DFT results

tetragonal manganese phosphide Mn₂P in I4/mcm, +2.4% shear, axes [001] and [110]; HSE06 hybrid DFT; lowest optical phonon at the zone centre (negative if imaginary): 219.2 cm⁻¹
monoclinic As₂MgO₆ in C2/m; HISS+SOC; volume: 12.3 Å³/atom
tetragonal Ir₂CuZn intermetallic in P4mm, +1.5% [100] uniaxial strain; optB88-vdW; density of states within about 0.2 eV of the Fermi level: 0.793 states/eV per atom; mean Fermi velocity: 3.349 10⁵ m/s; energy relative to the unstrained cell: 2.470 meV/atom; uniaxial stress, positive in tension: 3.398 GPa
rhombohedral BaMgAg₂ intermetallic in R3̄m; r2SCAN meta-GGA; volume: 28.6 Å³/atom
TiOs2Si in Fm-3m; PET-MAD-S 1.6 (machine-learned potential); lowest optical phonon at the zone centre (negative if imaginary): 196.8 cm⁻¹
orthorhombic tin oxide SnO₂ in Ibam; DFT (PBEsol); lowest optical phonon at the zone centre (negative if imaginary): -89.28 cm⁻¹; mean electronic relative permittivity: 3.877; long-wavelength refractive index (mean over directions): 1.969 [observed: SnO2 (P42/mnm): electronic permittivity 4.1 (approximate value); SnO2 (tetragonal, P42/mnm): refractive index 1.997 (293 K)]
cubic barium strontium germanide BaSrGe in F4̄3m; DFT-LDA; volume: 37.4 Å³/atom
cubic FMg₆NPbSn in F4̄3m; SevenNet-0 (machine-learned potential); longitudinal speed of sound in a polycrystal: 4.364 km/s; transverse speed of sound in a polycrystal: 2.194 km/s; elastic Debye temperature: 279.4 K
hexagonal Hf₂NSi in P6₃/mmc; DFT-LDA; formation energy: -1.40 eV/atom
hexagonal cesium lutetium selenide CsLuSe₂ in P6₃/mmc, using the CsLuS₂ cell parameters; B3PW91; calculated smallest direct gap: 3.728 eV
cubic CuPt₃Al₈ intermetallic in Pm3̄m; r²SCAN+rVV10; formation energy: -0.74 eV/atom
Y3PtGa3Si2 in P-62m; r2SCAN meta-GGA; density of states within about 0.2 eV of the Fermi level: 0.409 states/eV per atom
hexagonal PbSSeZn in P6₃mc; PET-MAD-S 1.6 (machine-learned potential); volume: 28.3 Å³/atom
orthorhombic barium magnesium oxide BaMg₂O₃ in Immm; HSE06 hybrid DFT; calculated band gap: 4.73 eV
monoclinic calcium indium lithium sulfide CaInLiS₃ in C2/m; DFT (PBEsol); lowest optical phonon at the zone centre (negative if imaginary): 72.28 cm⁻¹; mean electronic relative permittivity: 6.882; long-wavelength refractive index (mean over directions): 2.623
orthorhombic AsI₂O₄Pb₂Sb in Amm2; r2SCAN meta-GGA; highest zone-centre vibration of the computed cell: 568.9 cm⁻¹